First-principles data

| Compound | System | Theory | Remark | Result |
|---|---|---|---|---|
| reaction Ru(dmpd)2* → Ru(dmpd)* + dmpd* on Ru(10-15) precovered with 5.9 NH per nm² | 1.69 nm² cell, dmpd: 2,4-dimethylpentadienyl | harmonic transition-state theory on optB88-vdW//rev-vdW-DF2 | the same calculation in rev-vdW-DF2 missed its lab check on clean surfaces' barriers; the layer rearranges into a higher form than its reference, and a lower one may exist; the search may have missed a lower arrangement of the layer; may be too fast, as any rise to the separated fragments isn't counted; DFT didn't follow the whole path | log10 of the forward rate constant in s⁻¹ (200 °C) 12.4; log10 of the forward rate constant in s⁻¹ (300 °C) 12.7; log10 of the forward rate constant in s⁻¹ (400 °C) 12.9; log10 of the reaction probability per collision from the gas (300 °C, if the layer doesn't block it) 0.0 |
| the reaction CCHCHCC* → CHCHCC* + C* on Al/Ru-terminated RuAl(110) | - | harmonic transition-state theory on r2SCAN+rVV10//rev-vdW-DF2 | the same calculation in rev-vdW-DF2 missed its lab check on barriers; the slab's lower magnetic state isn't used | log10 of the forward rate constant in s⁻¹ (200 °C) -1.2; log10 of the forward rate constant in s⁻¹ (300 °C) 1.4; log10 of the forward rate constant in s⁻¹ (400 °C) 3.2; log10 of the backward rate constant in s⁻¹ (300 °C, per site at unit coverages) 0.4 |
| reaction Zn(C2H5)2* → Zn(C2H5)* + C2H5* on Ir(111) precovered with 2.5 Me-amd per nm² | 1.61 nm² cell, Me-amd: N,N'-dimethylacetamidinate | harmonic transition-state theory on r2SCAN+rVV10//rev-vdW-DF2 | the same calculation in rev-vdW-DF2 missed its lab check on clean surfaces' barriers; an adsorbed state may be short-lived; the saddle is mainly another motion than the bond's breaking; may be too fast, as any rise to the separated fragments isn't counted | log10 of the forward rate constant in s⁻¹ (200 °C) 12.1; log10 of the forward rate constant in s⁻¹ (300 °C) 12.1; log10 of the forward rate constant in s⁻¹ (400 °C) 12.2 |
| *Al(CH₃)₃Cl + *NiCl → *Al(CH₃)₂Cl + *Ni(CH₃)Cl on Al-terminated NiAl(100) | - | harmonic transition-state theory on rev-vdW-DF2 | this method missed its lab check on barriers; a bond is so stretched that an adsorbate may be little more than its pieces; the saddle has no imaginary mode on a rigid slab; close to its periodic image, so may depend on the cell's size | log10 of the forward rate constant in s⁻¹ (200 °C, per site at unit coverages) 6.3; log10 of the forward rate constant in s⁻¹ (300 °C, per site at unit coverages) 7.4; log10 of the forward rate constant in s⁻¹ (400 °C, per site at unit coverages) 8.3 |
| CH₃OH* → CH₂OH* + H* on acac-precovered Mo(110) (2.3 acac/nm²) | 1.75 nm² cell, acac: acetylacetonate | harmonic transition-state theory on rev-vdW-DF2 | this method missed its lab check on clean surfaces' barriers; the layer has a lower arrangement that the search missed; the barrier may be too high, as the path starts above the reactants' lowest state | log10 of the forward rate constant in s⁻¹ (200 °C) 2.5; log10 of the forward rate constant in s⁻¹ (300 °C) 4.3; log10 of the forward rate constant in s⁻¹ (400 °C) 5.6; log10 of the backward rate constant in s⁻¹ (300 °C, per site at unit coverages) 2.1 |
| elementary step Al(CH₃)F* + * → Al(CH₃)* + F* on Rh(100) | - | harmonic transition-state theory on RPBE//rev-vdW-DF2 | - | log10 of the forward rate constant in s⁻¹ (200 °C) 4.4; log10 of the forward rate constant in s⁻¹ (300 °C) 6.0; log10 of the forward rate constant in s⁻¹ (400 °C) 7.1; log10 of the backward rate constant in s⁻¹ (300 °C, per site at unit coverages) 10.8 |
| reaction AlCl* + H* → Al* + HCl* on Al-terminated D023-ZrAl3(110) | - | harmonic transition-state theory on RPBE//rev-vdW-DF2 | only an estimate, as no saddle converged | log10 of the forward rate constant in s⁻¹ (200 °C, per site at unit coverages) -6.1; log10 of the forward rate constant in s⁻¹ (300 °C, per site at unit coverages) -2.6; log10 of the forward rate constant in s⁻¹ (400 °C, per site at unit coverages) -0.1; log10 of the backward rate constant in s⁻¹ (300 °C, per site at unit coverages) 8.7 |